Within r²SCAN, the Si$_\text{Ga}$–V$_\text{Ga}$ complex in gallium nitride (M$_{tot}$ = 1 μ_B at q = -1, M$_{tot}$ = 0 μ_B at q = -2) is found to have a configuration coordinate displacement ΔQ for the -1/-2 transition of 1.41 amu^½ Å and a maximum atomic displacement between charge states -1 and -2 of 0.09 Å.